Formula; Space group; System; Method; Remark; Electron effective mass [m_e]
Ga2BPAs2; Imm2, orthorhombic; +3% biaxial strain in the (001) plane, other dimensions held; vdW-DF-cx; -; 0.29
Ga3BP4; I-42m, tetragonal; I-42m order; r2SCAN meta-GGA; -; 0.32
Cd5BeTe6; P3m1, trigonal; +2.4% biaxial strain in the (11-20) plane; TASK; -; 0.15
Rb6OSe2; P-3m1; -; DFT (PBEsol); -; 0.26
CBr3F; Pnma; -; TASK; doubtful; 2.11
Mo3WTe8; Imm2; -2.4% uniaxial strain along [100], other dimensions held; DFT-LDA; doubtful; 0.42
Al2Se3S2; Cm, monoclinic; -; mTASK; -; 0.80
HgNaSe; C2/m, monoclinic; +1% uniaxial strain along [001]; r2SCAN meta-GGA; -; 0.36
Cd7Se3Te4; R3m, rhombohedral; -; mBEEF; -; 0.10
post-aragonite CaCO3; Pmmn, orthorhombic; at 4 GPa; r2SCAN meta-GGA; doubtful; 1.79
La2O3; Pnma, orthorhombic; -1% biaxial strain in the (100) plane; r2SCAN meta-GGA; -; 0.81
ordered Hg0.5Mg0.5Se; Cmc21, orthorhombic; -; TM; -; 0.24
Cu3Lu3SeS5; P31m, trigonal; -; r2SCAN meta-GGA; -; 0.73
Mg2SnTe4; I-42m; -; DFT (PBEsol); -; 0.48
Na2SeO4; Cmcm, orthorhombic; -0.75% uniaxial strain along [010]; r2SCAN meta-GGA; -; 0.56
pyrite-type MgSe2; -; -; PBEsol+SOC; -; 0.62
C14H4S12; P-1; +1.2% biaxial strain in the (010) plane; r²SCAN+D3(BJ); -; 2.54
2H-SnS2; P-3m1; -; DFT-LDA; -; 0.42
SnCdK2I6; R3, rhombohedral; +2% biaxial strain in the (0001) plane, other dimensions held; DFT (PBEsol); -; 0.35
C4H8CuN2O4; P21/c, monoclinic; -; r²SCAN+D3(BJ); doubtful; 5.29
Cu4HF3; Pm-3m, cubic; -; MN12-L; -; 0.58
Na3PO4; Pnma, orthorhombic; -; r2SCAN meta-GGA; -; 0.53
AlInO3; R3c, rhombohedral; -1% biaxial strain in the (0001) plane; rev-vdW-DF2; -; 0.31
α-CF4; C2/c, monoclinic; -; HSE06+D3; -; 0.67
TiHf2SiO8; Cmm2, orthorhombic; -; r2SCAN meta-GGA; doubtful; 1.71
ordered LiNbSe1.5S0.5; P3m1, trigonal; -; optB88-vdW; -; 0.53
Mg3Be2Se2Te3; R3m, rhombohedral; -; SCAN+rVV10; -; 0.25
Zn3Mg3S4Te2; P3m1, trigonal; -; HSE06 hybrid DFT; -; 0.21
ordered Ga0.125Al0.875As; Pmm2, orthorhombic; -; HSE06 hybrid DFT; doubtful; 0.32
C2Cl4N3As; Cmcm, orthorhombic; -; r2SCAN meta-GGA; -; 1.44
AgMgP; P4/nmm, tetragonal; -; HSE12; -; 0.05
TlAlW2O8; P-3m1; -; EV93; doubtful; 3.20